Simulation summary

Mo impurity at the Σ5 (210)[001] symmetric tilt grain boundary in face-centered cubic Rh, 1 solute atom per 0.81 nm² by r2SCAN (remark: this method missed its lab check) -> segregation energy from a substitutional site in bulk Rh (negative if bound) (most stable site) -0.07 eV
Ni at the Rh(111)/β-Si3N4(0001) coincidence interface, substituting on the most compressed Rh site, one solute atom per 1.56 nm², matched at 25:3 surface cells, rotated by 30°, Si3N4 strained by 2% and 2% by r2SCAN (remark: not checked against measurements; an idealized interface, with no sites tried inside the Si3N4) -> segregation energy from a substitutional site in bulk Rh (negative if bound) -0.26 eV